rev-vdW-DF2 run on BN* → B* + N* on Mo(110) (remark: this method missed its lab check) finished: intrinsic activation energy of the surface step, from the adsorbed reactant = 1.37 eV
r²SCAN+rVV10//rev-vdW-DF2 run on reaction RuO(PhEt)* → RuO* + PhEt* on Ru(0001), PhEt: ethylbenzene (remark: the same calculation in rev-vdW-DF2 missed its lab check; DFT didn't follow the whole path; an earlier saddle may be higher) finished: intrinsic activation energy of the surface step, from the adsorbed reactant = 0.71 eV